We ran r2SCAN on K2VO2(PO4) (P21/c) and found that its constant-volume specific heat capacity at 298 K is 0.700 J g⁻¹ K⁻¹. When Sr3Ca5Te8 (R-3m) is calculated with r2SCAN+rVV10, the constant-volume specific heat capacity at 298 K is 0.261 J g⁻¹ K⁻¹. We ran r2SCAN on the cobalt scandium telluride CoScTe (F-43m) and found that its constant-volume specific heat capacity at 298 K is 0.300 J g⁻¹ K⁻¹. When the potassium sodium indium arsenide K2NaInAs2 (Ibam) is calculated with r2SCAN+rVV10, the constant-volume specific heat capacity at 298 K is 0.395 J g⁻¹ K⁻¹. We ran r2SCAN on KCrO3Cl (P21/c) and found that its constant-volume specific heat capacity at 298 K is 0.676 J g⁻¹ K⁻¹. We ran r2SCAN+rVV10 on 1T-Gd2CCl2 (P-3m1) and found that its constant-volume specific heat capacity at 298 K is 0.286 J g⁻¹ K⁻¹. When the thallium gadolinium sulfide TlGdS2 (R-3m) is calculated with r2SCAN+rVV10, the constant-volume specific heat capacity at 298 K is 0.223 J g⁻¹ K⁻¹. When the magnesium zinc selenide MgZnSe2 (R3m) is calculated with r2SCAN+rVV10, the constant-volume specific heat capacity at 298 K is 0.375 J g⁻¹ K⁻¹. We ran r2SCAN on CuGaTeS (Cc) and found that its constant-volume specific heat capacity at 298 K is 0.318 J g⁻¹ K⁻¹. When the silver fluoride Ag2F5 (P-1) is calculated with r2SCAN, the constant-volume specific heat capacity at 298 K is 0.486 J g⁻¹ K⁻¹. We ran r2SCAN+rVV10 on ZnPSeS2 (C2/m) and found that its constant-volume specific heat capacity at 298 K is 0.457 J g⁻¹ K⁻¹. We ran r2SCAN on coesite (SiO2) (C2/c) and found that its constant-volume specific heat capacity at 298 K is 0.732 J g⁻¹ K⁻¹.